Calculations on CuSn2Sb3 [Cc] (compare: mixture) with GGA-PBEsol yield a volume in PBEsol of 31.17 Å³ per atom and a formation energy in PBEsol of 0.069 eV per atom.